Br3H4NSi (R3c, #161) / r²SCAN+D4 / volume per atom 19.5 A^3/atom
RbTaO2(SeO4) (Aem2) / r²SCAN / magnetic moment 0.00 Bohr magnetons per atom
beryllium zirconium nitride (BeZrN2) (Cm, #8) / PBE / magnetic moment 0.00 Bohr magnetons per atom
sodium yttrium tetrafluoride (Pmn21, #31) / PBE / calculated band-gap energy 7.13 eV